C2HfSi (#26) was studied in r2SCAN (remark: doubtful), where its formation energy equals -0.3 eV/atom.

HfS3 (#11) (+1% strain along the [010] axis, no transverse cell relaxation) was studied in N12, where its calculated band gap equals 1.2 eV. As measured, unstrained HfS3 (ZrSe3 type, P21/m) has an optical gap of 2.8 eV (optical absorption).

Within HSEsol, Ga3AlSe2S2 (P3m1) (+1.2% uniaxial strain along [1-100]) is found to have a calculated smallest direct gap of 2.344 eV.

NbCrB2 (Amm2) was studied in OFR2, where its density of states within about 0.2 eV of the Fermi level equals 0.533 states/eV per atom and its mean Fermi velocity equals 3.749 10⁵ m/s.

Within r2SCAN+D3(BJ)-ATM, HfO4Sn2 (#135) is found to have a static dielectric constant of 16.

Within r2SCAN, Al6PtRh5 (#65) is found to have a density of states within about 0.4 eV of the Fermi level of 0.320 states/eV per atom.

Within r2SCAN, Bi2Ca4O (#139) (+1.5% strain along the [100] axis, no transverse cell relaxation) is found to have an electron effective mass of 0.25 m_e.

Within PET-MAD-S 1.6 (machine-learned potential), Sr2Pd4As3Sb (P-4m2) is found to have an elastic constant C44 of 32.34 GPa, a Poisson's ratio (Hill average) of 0.359, a longitudinal speed of sound in a polycrystal of 4.089 km/s, a transverse speed of sound in a polycrystal of 1.919 km/s and an elastic Debye temperature of 234.2 K.